First-principles data

Crystal & Space group & Case & Theory & Remark & Result \\
\hline
w-aluminum nitride & - & Ca_{Al}–C_{N} center, charge +4, C1 symmetry & RPBE at r²SCAN's lattice & - & length of the defect's C-N bond 1.183 Å \\
interstitial O near the interface of amorphous HfO2 on amorphous In2O3 & - & 5.0 Å into the amorphous In2O3 from interface 2, bonded to 2 In + 1 O at charge +2, bonded to 3 In at charge -2 & TASK & one site in one model; a metastable level in HSE06; the glass itself may hold the carrier; the defect moves or rebonds away from this site; its depth differs with its charge; the same calculation in HSE06 missed its lab check & +2/+1 trap level above the valence band edge of amorphous In2O3 0.90 eV \\
AlH(CH3)2 + CH3CH2OH → AlH(CH3CH2O)(CH3) + CH4 (gas-phase protonolysis) & - & - & CCSD(T)//ωB97X-D3(BJ) & the same calculation in ωB97M-V missed its lab check on activation energies & enthalpy barrier at 298 K with respect to the free reactants on the singlet potential energy surface -21.4 kJ mol⁻¹ \\
3C-silicon carbide & F-43m & Ru_{Si}, 3C polytype, charge +1, spin 1/2, about D2d symmetry, nucleus: Ru with 4 C at 1.96 Å, part of the defect and with the most spin & HSE06 hybrid DFT & not checked against measurements & ¹⁰¹Ru NQCC (eQV_zz/h) 171 MHz; asymmetry parameter η 0.00 \\
freestanding GaN thin film with (0001) orientation and 6 cation layers derived from the wurtzite structure (P63mc) & - & 2×2 cell, with 1 × (F⁻ added on the positive face and H⁺ added on the negative face) per 35 Å² cell & r²SCAN+rVV10 & not checked against measurements; the relaxation didn't fully converge; without spin, though a triplet is lower in r2SCAN+rVV10; it may have no barrier to the lower form; only metastable & mean bond length of nitrogen with 3 cation neighbours on the negatively polarised face 1.87 Å; average Bader charge of 3-fold cation-coordinated nitrogen at the negatively polarized surface -1.45 e; average M–(μ_3-NH) bond length at the P− surface 1.95 Å; Bader charge averaged over NH species bonded to 3 cations at the surface with negative bound charge -1.06 e \\
niobium & Im-3m & vacancy-mediated migration of K, on Nb's site, paired with a vacancy of Nb & r2SCAN meta-GGA & this method missed its lab check on differences between solutes & Q with thermal equilibrium vacancies 2.66 eV; diffusion activation energy at constant vacancy concentration -0.13 eV \\
amorphous In-Zn oxide (In:Zn = 2:1) & - & O atom (neighbours In at 2.10 Å (which has 3 O), In at 2.10 Å (5 O), In at 2.24 Å (6 O); 2.3 Å from the defect) at an O vacancy (charge 0; the missing O was bonded to 4 In; nearest metals In at 1.4 Å, In at 2.0 Å, In at 2.4 Å, In at 2.8 Å and Zn at 3.7 Å) & LAK ΔSCF on r²SCAN geometries & not checked against measurements; a learned potential made the glass & O 1s core-level binding energy shift relative to the O average in the defect-free film -0.15 eV \\
gaseous SeMe(vinyl) & - & name: methyl(vinyl)selenium & binary-encounter-Bethe (BEB) theory on G0W0 levels//ωB97X-D3(BJ) & not checked against measurements & 70 eV total electron ionisation (EI) cross-section 13.0 Å²; 100 eV total electron ionisation (EI) cross-section 12.3 Å²; 200 eV total electron ionisation (EI) cross-section 9.41 Å²; 500 eV total electron ionisation (EI) cross-section 5.35 Å²; 1000 eV total electron ionisation (EI) cross-section 3.20 Å² \\
amorphous phase of In-Ga-Zn-O with 2:1:2 cation stoichiometry & - & O atom (neighbours Zn at 1.86 Å (which has 4 O), Zn at 1.89 Å (4 O), In at 2.10 Å (6 O)), defect-free, quenched sample 6, 1 eV broadening, energy scale calibrated to ZnO's measured peak & r²SCAN with a full core hole & not checked against measurements; a learned potential made the glass & O K-edge absorption cross section at the 1st of 4 peaks 0.90 Mb; peak absorption cross section at the oxygen K edge (2nd peak out of 4) 0.75 Mb; O K-edge XANES peak cross-section (peak 3 of 4) 0.55 Mb; photoabsorption cross-section σ at O K-edge peak 4 of 4 0.51 Mb \\
Cl* on Al-terminated D023-ZrAl3(110) & - & 1.47 nm² cell & RPBE//rev-vdW-DF2 & not checked against measurements & adlayer formation energy per adsorbate at 0.7/nm², with gas-phase Cl2 as the reference state -2.43 eV; adlayer formation energy per adsorbate at 2.7/nm², with gas-phase Cl2 as the reference state -2.33 eV; adlayer formation energy per adsorbate at 4.1/nm², with gas-phase Cl2 as the reference state -2.21 eV; adlayer formation energy per adsorbate at 5.4/nm², with gas-phase Cl2 as the reference state -2.09 eV; adlayer formation energy per adsorbate at 6.8/nm², with gas-phase Cl2 as the reference state -2.04 eV; adlayer formation energy per adsorbate at 8.2/nm², with gas-phase Cl2 as the reference state -1.93 eV \\
gas-phase oxidative addition of HI at Rh(hfac)(CO)2 to form RhH(hfac)I(CO)2 & - & hfac: hexafluoroacetylacetonate & transition-state theory with Eckart tunneling on PBE0-D3(BJ)//ωB97X-D3(BJ) & the same calculation in ωB97M-V missed its lab check on rates; may be far slower at low pressure & log10 of the high-pressure-limit rate constant (cm³ molecule⁻¹ s⁻¹) at 100 °C -18.7; log10 of the high-pressure-limit rate constant (cm³ molecule⁻¹ s⁻¹) at 200 °C -17.7; log10 of the high-pressure-limit rate constant (cm³ molecule⁻¹ s⁻¹) at 300 °C -17.0; log10 of the high-pressure-limit rate constant (cm³ molecule⁻¹ s⁻¹) at 400 °C -16.5 \\
hexagonal GaN (P63mc) with Hf substituting for 2.78% of the Ga atoms (1.2×10²¹ cm⁻³) & - & periodic array of neutral dopants, at the undoped r2SCAN lattice, no spin-orbit coupling & HSE06 on r²SCAN geometries & this method missed its lab check & theoretical shift in band-gap energy when the undoped host is given as many electrons, balanced by a uniform positive background charge -0.132 eV; optical band gap widening (undoped host, same electron concentration, jellium background) 1.437 eV; electron optical mass in the jellium-doped pure host at equal carrier density 0.436 m_e; unscreened plasma energy ħω_p of the undoped host at the same electron density in jellium 1.96 eV \\
Ru(acac)2(CO)2(ads) → Ru(acac)2(CO)(ads) + CO(ads) on O-precovered Ru(0001) (7.5 O/nm²) & - & 1.59 nm² cell, acac: acetylacetonate & harmonic transition-state theory on r²SCAN+rVV10//rev-vdW-DF2 & the same calculation in rev-vdW-DF2 missed its lab check on clean surfaces' barriers; any barrier to entering the layer is left out; may be too fast, as any rise to the separated fragments isn't counted & log10 of the reactive sticking coefficient at 300 °C, neglecting site blocking by the layer 0.0 \\
Y adatom on Fe(100) & - & - & transition-state theory on RPBE & the same calculation in r2SCAN+rVV10 missed its lab check on barriers; the prefactor is assumed, and may be tenfold off & kex per path, adatom ↔ surface atom (T = 25 °C) 230 s⁻¹; kex per path, adatom ↔ surface atom (T = 100 °C) 23000 s⁻¹; kex per path, adatom ↔ surface atom (T = 250 °C) 4.4e+06 s⁻¹; kex per path, adatom ↔ surface atom (T = 400 °C) 8.1e+07 s⁻¹ \\
isolated slab with 6 metal-atom layers built from bulk P21/c ZrO2 in the (-111) orientation & - & bare, doped with 1 Y for Zr and 1 interstitial H per 44 Å² cell, dopants in the middle layers & one-shot HSE06 on r²SCAN+rVV10 orbitals and geometries & not checked against measurements & ΔE_sol for host + bixbyite Y2O3 + H2O → doped host + monoclinic ZrO2 0.206 eV per Y \\
aminated m-HfO2(001) (3.8 μ-NH2 nm⁻², 3.8 μ-OH nm⁻²) & - & surface O atom (bonded to 2 Hf, and to C of the adsorbate; accepting an H bond from O; 0.3 Å below the adsorbate-free surface's top heavy atom) beside intact adsorbed CO2, coverage 0.95 per nm² & PBEsol ΔSCF on r²SCAN+rVV10 geometries & its lab check passed, but had no case like this; the surface is metastable, as it has a lower form; at best metastable, as a reacted form is lower & O 1s BE (vs. E_vac of the adsorbate-free surface, one-point calibration to experiment) 536.22 eV; O 1s CLS relative to the substrate component 1.41 eV \\
amorphous In-Ga oxide (In:Ga = 1:2) & - & O atom (bonded to 1 In and 2 Ga at 1.87 to 2.05 Å), defect-free, quenched sample 5 & r2SCAN meta-GGA & such values missed their lab check; a learned potential made the glass & NQCC C_Q for ¹⁷O 4.05 MHz; electric field gradient asymmetry parameter 0.61 \\
amorphous phase of Nb2O5 & - & reaction Nb-O + CH3OH → Nb-OCH3 + H-O of one molecule with one Nb-O bond, at one 2.05 Å bond picked for a low transition state, with the attacked Nb bonded to 6 O, and the leaving O to 2 Nb at an angle of 135° to the bond & r²SCAN+rVV10 & a learned potential made the glass; the attacked bond doesn't fully break & zero-point correction to ETS, with the free gas and the empty glass as reference -0.01 eV; zero-point vibrational energy correction to the reaction energy (isolated molecule and bare glass as reactants) 0.08 eV \\
vanadium nitride & P-6m2 & vacancy-mediated migration of Li, on V's site, paired with a vacancy of V & RPBE on r²SCAN geometries & the same calculation in r2SCAN missed its lab check; a structure wasn't relaxed in its final electronic state & diffusion activation energy at constant vacancy concentration 1.65 eV \\
alpha-alumina & R-3c & As_{Al}, net spin 1 μB at charge -3 and 0 μB at charge -4, in a metastable form at charge -3 & r2SCAN meta-GGA & one charge is never the lowest (negative U); an unsure charge correction; the carrier changes its orbital on the way; such barriers missed their lab check, and real ones can be far lower & Eb,n (classical, CC diagram, q = -3 before capture) 0.08 eV; Marcus barrier height for electron trapping at the defect with charge -3 0.03 eV \\
hydroxylated monoclinic ZrO2(-111), with 2.3 terminal OH, 2.3 bridging OH and 2.3 H2O per nm² & - & C atom (in C2H6In; bonded to 3 H and In; one of 2 alike) of the adsorbed product of the step O-H* + InMe3 → O-InMe2* + CH4, coverage 0.75 per nm² & r²SCAN ΔSCF on r²SCAN+rVV10 geometries & not checked against measurements; the product may have lower forms & C 1s binding energy shift with respect to C bound to 3 H and one In in gaseous trimethylindium -0.61 eV; C 1s ΔEi, initial-state part, relative to C bonded to 3 H and In in gaseous TMIn 0.28 eV; final-state effect in the C 1s core-level binding energy shift with respect to C coordinated to 3 H and In in gas-phase TMIn -0.89 eV \\
reaction SiH2Cl2* → SiHCl2* + H* on Si-terminated NiSi2(111) precovered with 1.7 PF3 per nm² & - & 1.15 nm² cell & harmonic transition-state theory on RPBE//rev-vdW-DF2 & - & log10 of the reactive sticking coefficient at 300 °C, neglecting site blocking by the layer -10.5 \\
gaseous Cr(CO)4(PMe3) & - & name: tetracarbonyl(trimethylphosphine)chromium & ωB97M-V//ωB97X-D3(BJ) & - & proportion of Cr 3d character in the vertically ionised molecular orbital 74 %; proportion of O 2p character in the vertically ionised molecular orbital 14 %; proportion of C 2p character in the vertically ionised molecular orbital 10 %; r_rms (ionized orbital, vertical ionization) 1.6 Å \\
amorphous InGaZnO4 surface with OH at an areal density of 6.9 nm⁻² & - & surface Ga atom (bonded to 3 O, and to N of the adsorbate; 1.0 Å below the adsorbate-free surface's top heavy atom) beside the adsorbed product of the step O-H* + O-Zr(NMe2)3* → (O)2Zr(NMe2)2* + HNMe2 (earlier: Zr(NMe2)4 binds at O-H and loses NMe2 as HNMe2), coverage 0.86 per nm² & r²SCAN on r²SCAN+rVV10 geometries & one small patch, and a learned potential made the glass; the surface is metastable, as it has a lower form; the product may have lower forms & ground-state QTAIM charge of Ga 1.79 e; Bader charge of Ga with the core hole (hole charge included) 2.13 e \\
alpha-quartz silica & P3221 & O_{i}–Zr_{Si} center, net spin 2 μB at charge +2 and 1 μB at charge +1 & HISS & it has rearranged away from the named sites; such values missed their lab check & reorganisation energy λ for q = +1, starting at the q = +2 equilibrium geometry 2.13 eV \\
Co substitutionals on Si sites at the (131) TB in C54 TiSi2 & - & 2.74 solute atoms per nm², with a the shortest axis and c the longest & LAK + Landauer transport & the same calculation in r2SCAN missed its lab check on pure metals' clean boundaries; may not be converged & added area-specific resistance vs. the undoped boundary 0.1 fΩ m²; areal resistance 2.01 fΩ m²; R̄ 55.8 %; Landauer–Büttiker conductance per unit area 0.2776 ×10¹⁵ S/m² \\
NH3-mediated hydrolytic cleavage of the Si–Si bond of the silicon model cluster SiF3-SiH3 in water & - & 3 further explicit waters, etchant at 1 mol/L, an alternative to the lowest path found, associative path & DLPNO-CCSD(T)/CBS//B3LYP-D4 plus ωB97M-V/SMD solvation & this method missed its lab check & activation free energy at 25 °C (largest rise from the reactants or any earlier minimum) 74.8 kJ mol⁻¹ \\
oxygen vacancy close to the Si(001)–SiO2 interface in structural model 3 & - & 0.9 Å into the Si from interface 1, total charge 0, reaction: Si-Si + H2O → Si-OH + H-Si & HISS & one path at one site in one model; the bonds that change differ from those named; not checked against measurements & TS energy referenced to the separated reactants, neutral site and gas-phase H2O 0.40 eV; final-state energy relative to the isolated neutral site and gas-phase H2O -1.21 eV \\
zirconium disilicide & Cmcm & free-standing [100] nanowire (d = 0.93 nm), 15 atoms per repeat, as Zr5Si10, 300 K, current along the wire & r2SCAN meta-GGA & not checked against measurements; partly reconstructed from the ideal cut; magnetic here, unlike the bulk, perhaps spuriously; its moments gain little, and may vanish with more k-points & ballistic Landauer conductance 1.99 G₀; ballistic conductance per unit area 0.226 ×10¹⁵ S/m²; ratio of ballistic conductance per cross-sectional area to that of the bulk 0.682; σ/σ_bulk (same constant τ) 0.432; majority-spin fraction of the ballistic conductance 73 % \\
p(2×2)-reconstructed Si(100) (initially bare, buckled dimers) after an uptake of 13.5 F atoms nm⁻² & - & one impact of a neutral 25 eV Ne atom, incident along the normal, on a line that passes 0.72 Å from F 1.0 Å above the top and 1.81 Å from Si 0.2 Å below the top, slab at 0 K, depths below the host's highest atom, negative above it & r²SCAN molecular dynamics & one trajectory, not a mean & nearest-neighbor distance dNN of the projectile at 27.4 fs 1.90 Å; nearest-neighbor distance dNN of the projectile at 34.4 fs 1.72 Å; nearest-neighbor distance dNN of the projectile at 51.6 fs 2.27 Å; nearest-neighbor distance dNN of the projectile at 80.6 fs 1.75 Å; nearest-neighbor distance dNN of the projectile at 121.5 fs 2.33 Å; nearest-neighbor distance dNN of the projectile at 148.1 fs 3.04 Å \\
cubic Y2O3 & Ia-3 & vanadium (V, which isn't a vacancy) on Y's site, on the Y site with 6 O neighbours at a mean 2.28 Å, net spin 2 μB at charge 0 and 3 μB at charge -1 & DD-r²SCAN & - & (0/-1) level relative to the valence band maximum 4.64 eV; (0/-1) level's depth below the conduction band minimum 2.17 eV \\
reaction Cu(acac)2* → Cu(acac)* + acac* on Al/Cu-terminated η2-CuAl(001) (axes b < c < a) & - & acac: acetylacetonate & optB88-vdW//rev-vdW-DF2 & this method puts whole depositions too far uphill & reaction energy for separately adsorbed reactants and products -1.19 eV \\